Formula  Space group  Method  Formation energy [eV/atom]
Ag3Ba4  I-43d  PBE  -0.2